{"compound": "ordered Si0.5Ge2.5N4", "space_group": "Pm", "method": "BLYP", "remark": "doubtful", "direction-averaged hole mass m_h (harmonic mean) [m0]": 6.007}
{"compound": "Cs3Cl2Br", "space_group": "Immm", "system": "-1.2% uniaxial strain along [100]", "method": "DFT (PBE)", "remark": "doubtful", "direction-averaged hole mass m_h (harmonic mean) [m0]": 1.958}
{"compound": "Cs2YAgCl6", "space_group": "Fm-3m", "system": "+1% (001) biaxial strain", "method": "DFT (PBEsol)", "direction-averaged hole mass m_h (harmonic mean) [m0]": 0.826, "strain-induced change in total energy [meV per atom]": 0.627, "mean in-plane stress (negative in compression) [GPa]": 0.395}
{"compound": "BaSrHf2O6", "space_group": "P4/mmm", "method": "AM05", "remark": "doubtful", "direction-averaged hole mass m_h (harmonic mean) [m0]": 1.192}
{"compound": "ZnBi2GeO6", "space_group": "R3", "system": "at the lattice parameters of ZnBi2SnO6", "method": "DFT (r2SCAN)", "direction-averaged hole mass m_h (harmonic mean) [m0]": 2.140}
{"compound": "ordered Cd0.5Zn0.5S", "space_group": "P3m1", "method": "DFT (LDA)", "direction-averaged hole mass m_h (harmonic mean) [m0]": 0.358}
{"compound": "rock-salt AgBr", "space_group": "Fm-3m", "experimental value": "hole mass 1.71 m_e (single crystal, polaron mass; one of two values from band anisotropy, cyclotron resonance)", "method": "DFT (PBEsol)", "direction-averaged hole mass m_h (harmonic mean) [m0]": 0.495}
{"compound": "ordered Zr0.25Hf0.75O2", "space_group": "P2/m", "method": "DFT (PBE)", "direction-averaged hole mass m_h (harmonic mean) [m0]": 2.081, "polycrystalline shear modulus in the Voigt-Reuss-Hill approximation [GPa]": 98.77, "polycrystalline Young's modulus (Hill) [GPa]": 255.1, "Poisson's ratio (Hill)": 0.291, "v_L (polycrystal) [km/s]": 6.440}
{"compound": "CTi3O8", "space_group": "P3m1", "method": "GFN1-xTB (tight binding)", "direction-averaged hole mass m_h (harmonic mean) [m0]": 2.011}
{"compound": "wurtzite magnesium telluride", "method": "DFT (PBEsol)", "direction-averaged hole mass m_h (harmonic mean) [m0]": 0.442}
{"compound": "GaAl4P4As", "space_group": "R3m", "system": "at 8 GPa", "method": "r²SCAN+D4", "direction-averaged hole mass m_h (harmonic mean) [m0]": 0.360}
{"compound": "In3Ga2P3As2", "space_group": "Imm2", "system": "+1.5% biaxial strain in the (010) plane", "method": "DFT (LDA)", "remark": "doubtful: the gap is so narrow that the bands may be inverted", "direction-averaged hole mass m_h (harmonic mean) [m0]": 0.065}
{"compound": "ordered Sn0.25Si0.75O2", "space_group": "C2/m", "method": "DFT (PBE)", "direction-averaged hole mass m_h (harmonic mean) [m0]": 1.377}
{"compound": "RbKCd2F6", "space_group": "Fm-3m", "method": "DFT (PBE)", "remark": "doubtful", "direction-averaged hole mass m_h (harmonic mean) [m0]": 0.966}
{"compound": "ordered Al1.5Ga0.5O3", "space_group": "R3", "method": "DFT (LDA)", "direction-averaged hole mass m_h (harmonic mean) [m0]": 1.880}
{"compound": "Ag2TaSbO6", "space_group": "R-3", "system": "under +3.6% shear between [1-100] and [0001]", "method": "DFT (PBEsol)", "remark": "doubtful", "direction-averaged hole mass m_h (harmonic mean) [m0]": 3.777}
{"compound": "CdZnSn2O6", "space_group": "R3", "method": "GLLB-SC", "direction-averaged hole mass m_h (harmonic mean) [m0]": 3.433}
{"compound": "Ge4SSe2Te", "space_group": "Pm", "system": "uniaxial [010] strain of -2.25%, laterally clamped", "method": "rev-vdW-DF2", "remark": "doubtful: the gap is so narrow that the bands may be inverted", "direction-averaged hole mass m_h (harmonic mean) [m0]": 0.300}
{"compound": "Sc3B4N7", "space_group": "Cm", "system": "at 2 GPa", "method": "vdW-DF-C09", "direction-averaged hole mass m_h (harmonic mean) [m0]": 0.936}
{"compound": "HfZr2TiO8", "space_group": "P2", "method": "GLLB-SC", "remark": "doubtful", "direction-averaged hole mass m_h (harmonic mean) [m0]": 3.905}
{"compound": "HfZrO4", "space_group": "Pmmn", "method": "DFT (LDA)", "remark": "doubtful", "direction-averaged hole mass m_h (harmonic mean) [m0]": 1.158}
{"compound": "Cu3In2AlO6", "space_group": "P-3m1", "system": "+0.5% (10-10) biaxial strain", "method": "DFT (PBEsol)", "remark": "doubtful", "direction-averaged hole mass m_h (harmonic mean) [m0]": 2.333}
{"compound": "Mg2SSe", "space_group": "R-3m", "system": "-2.4% biaxial strain in the (11-20) plane", "method": "DFT (PBEsol)", "direction-averaged hole mass m_h (harmonic mean) [m0]": 0.395, "strain-induced change in total energy [meV per atom]": 10.76, "mean in-plane stress (negative in compression) [GPa]": -3.956}
{"compound": "vanadium oxytrifluoride", "space_group": "P2_1/c", "system": "+0.75% (010) biaxial strain", "method": "DFT (LDA)", "direction-averaged hole mass m_h (harmonic mean) [m0]": 6.293}
{"compound": "cuprous aluminum tetrachloride", "space_group": "P-42c", "system": "under +1.5% shear between [001] and [110]", "method": "DFT (PBEsol)", "direction-averaged hole mass m_h (harmonic mean) [m0]": 2.524, "strain-induced change in total energy [meV per atom]": 0.207, "stress in shear [GPa]": 0.180}
{"compound": "GaAl6N7", "space_group": "R3m", "system": "-1.5% (0001) biaxial strain", "method": "DFT (PBEsol)", "direction-averaged hole mass m_h (harmonic mean) [m0]": 0.711, "strain-induced change in total energy [meV per atom]": 7.616, "mean in-plane stress (negative in compression) [GPa]": -7.701}
{"compound": "Bi2ZrWO8", "space_group": "C2", "system": "(010) biaxial strain, ε_∥ = +2.4%, ε_⊥ = 0", "method": "DFT (PBEsol)", "direction-averaged hole mass m_h (harmonic mean) [m0]": 0.807, "strain-induced change in total energy [meV per atom]": 14.61, "mean in-plane stress (negative in compression) [GPa]": 7.358}
{"compound": "BaAl2HfO6", "space_group": "Imm2", "method": "DFT (LDA)", "direction-averaged hole mass m_h (harmonic mean) [m0]": 1.305}
{"compound": "orthorhombic germanium selenide", "method": "rSCAN", "direction-averaged hole mass m_h (harmonic mean) [m0]": 1.150}
{"compound": "ordered In1.5Ga0.5O3", "space_group": "R3", "method": "RPBE", "remark": "doubtful", "direction-averaged hole mass m_h (harmonic mean) [m0]": 1.671}
{"compound": "SnPbSi2O8", "space_group": "Pmmm", "method": "DFT (LDA)", "direction-averaged hole mass m_h (harmonic mean) [m0]": 1.387}
{"compound": "ordered Sc0.75In0.25N", "space_group": "C2/m", "method": "DFT (PBE)", "direction-averaged hole mass m_h (harmonic mean) [m0]": 0.571}